First-principles data

Within r2SCAN+U, Na5Fe3O8 (P4_32_12) is found to have an E_f of -1.66 eV/atom. Within r2SCAN, Rb2Mn5S6 (Cm) is found to have an E_f of -1.20 eV/atom. Within r2SCAN, Ba2TcO4 (I4/mmm) is found to have an E_f of -2.57 eV/atom. KLaF4 (I4_1/amd) was studied in r2SCAN+rVV10, where its E_f equals -4.03 eV/atom. NaVO3 (Cm) (no spin) was studied in r2SCAN, where its E_f equals -2.47 eV/atom. Experiment gives NaVO3 (monoclinic, C2/c) a formation enthalpy of -1147 kJ/mol (298 K). Within r2SCAN+rVV10, Sr2MgBi2 (Cmc2_1) is found to have an E_f of -0.97 eV/atom. Within r2SCAN+rVV10, WAs2 (C2/m) is found to have an E_f of -0.09 eV/atom. Within r2SCAN+U, MgGaCrO4 (P-4m2) is found to have an E_f of -2.54 eV/atom.